Formula  Method  Density of electronic states g(E) within roughly 0.2 eV on either side of the Fermi level [states/eV per atom]  Average Fermi velocity [10⁵ m/s]
L12-ordered Cu3Ag  N12-SX  0.291  10.42